Simulation summary

formula; space group; system; functional; remark; result
monoclinic CuCd2InSe4; Cm, No. 8; neutral antisite Cd on the In sublattice, 32-atom supercell, referenced to the pure elements; PBEsol+D3; doubtful: it includes the strain energy of another functional's geometry; defect formation energy 0.58 eV
L10 TiIr; -; -; vdW-DF-cx; -; density of states N(E) averaged over approximately EF ± 0.4 eV 0.955 states/eV per atom